DFT results

## amorphous In-Ga-Zn oxide (In:Ga:Zn = 4:1:1), O atom (bonded to 2 In and 2 Zn at 1.97 to 2.31 Å), defect-free, quenched sample 5
r²SCAN with semicore states results
remark: such values missed their lab check; a learned potential made the glass
quadrupole coupling C_Q of ¹⁷O: -2.88 MHz

## ordered In0.25Al0.75P (P-43m, cubic), chlorine interstitial, atomically ordered alloy
r²SCAN with HSE06 band edges results
remark: a lower state may be missing; the host's gap may be too narrow
transition level above valence band (+1/-1): 1.41 eV
transition level below conduction band (+1/-1): 1.00 eV